crystal  symmetry  system  functional  lowest optical phonon frequency at Γ (imaginary shown as negative) [cm-1]
MgCd3Hg2S6  P3m1  -  hybrid DFT (HSE06)  23.59
InGa5Bi6  P3m1  lattice parameters set to InGa5Sb6 values  DFT (PBEsol)  10.32